Al6CoIrNi4 in #107, Co_Ni^× center (site 1 of 4), 24-atom supercell | HISS | density of states within about 0.4 eV of the Fermi energy 0.213 states/eV per atom | electron spin polarization in an energy window around EF 8.14 % | total magnetic moment per cell 5.851 Bohr magnetons | largest on-site spin moment 1.488 Bohr magnetons